First-principles data

evGW0@r2SCAN run on MgHg2ZnTe4 [P3m1], +1.12% shear strain between [11-20] and [0001] finished: calculated direct band gap = 0.887 eV